Computed values

At the r2SCAN level, a phosphorus atom occupying a selenium lattice site (P_Se) (next to 4 Cd) in Hg3Cd3S4Se2 (P3m1, No. 156) (on 1 of 6 sublattice sites) shows a substitution energy E_sub of 2.3 eV.